Simulation summary

[optB88-vdW] rhombohedral GeSb₂S₂Te₂ (space group R3m): volume = 28.1 Å³ per atom
[SevenNet-l3i5 (machine-learned potential)] orthorhombic zirconium titanium oxide (ZrTi₃O₈) (space group Cmmm), neutral Zr on the Ti site (site 1 of 2), 24-atom cell, from the pure elements: defect formation energy = -0.64 eV
[HSE06@PBE] sodium chloride (NaCl), (110) slab, about 8 Å thick, with K for the outermost Na: calculated smallest direct gap = 5.582 eV
[DFT (PBEsol)] orthorhombic Ta₂AsP(010) surface (space group Imm2), 6.8 Å film: density of states within about 0.2 eV of the Fermi level = 0.539 states/eV per atom
[DFT (PBE)] monoclinic palladium nickel silicide (PdNiSi₂) (space group P2₁/m), (010) surface plane, 5.1 Å film: work function = 4.54 eV
[DFT (PBEsol)] L11 NiCu (space group R-3m), (11-20) surface, 7.5 Å film (remark: doubtful: it includes the strain energy of another functional's geometry): surface energy = 2.38 J/m²
[DFT (PBEsol)] monoclinic Ga₃NPAs(010) surface (space group Cm), 7.3 Å film: mean distance to the nearest neighbour = 2.066 Å, distance between the film's outermost nuclei = 6.391 Å, shortest distance between two atoms = 1.860 Å
[DFT (PBEsol)] rhombohedral GaBSb₂(112̄0) surface (space group R3m), 4.0 Å film: electron affinity = 4.15 eV